Computed values

[LAK] SrGeSb₂O₈ (C2/m): mean atomic volume = 15 Å³ per atom
[HSE12s] gray As (R3̄m), at 2 GPa: calculated E_g = 0.0 eV [measured: As (grey amorphous) at ambient pressure: band gap 1.2 eV (300 K)]